Calculated properties

gaseous Al(SiH3)2, name: bis(silyl)aluminium
functional: G0W0@ωB97X-D3(BJ)//ωB97X-D3(BJ)
remark: not checked against measurements
binding energy of occupied level 7 (counted from the highest, with levels of like energy grouped): 12.9 eV
binding energy of occupied level 8 (counted from the highest, with levels of like energy grouped): 17.6 eV
binding energy of occupied level 9 (counted from the highest, with levels of like energy grouped): 17.8 eV